Computed values

Compound & Method & Remark & Result \\
\hline
amorphous In50Ga31W19 oxide & DFT-r2SCAN & a learned potential made the glass & static relative permittivity 13.5 \\
amorphous In2O3–ZnO (44.9 mol% In2O3, 55.1 mol% ZnO) & r2SCAN+rVV10 & a learned potential made the glass & dens. 6.444 g/cm³; E-modulus 104 GPa; cation coordination number (mean) 5.05; average bond distance 2.106 Å; formation energy per atom -1.69 eV per atom \\
amorphous Sb28Se30S42 (at.%) & r2SCAN+rVV10 & a learned potential made the glass & dens. 4.173 g/cm³; E-modulus 18.7 GPa; average bond distance 2.476 Å; formation energy per atom -0.0871 eV per atom \\
amorphous Si42Sb5Te45S8 (at.%) & r2SCAN with HSE06's shift & a learned potential made the glass & refractive index at 1550 nm 3.056 \\